- Al7P4As3 [R3m], neutral missing arsenic atom (V_As) (site 3 of 3), 42-atom supercell, referenced to the pure elements: DFT-PBE defect formation energy 3.7 eV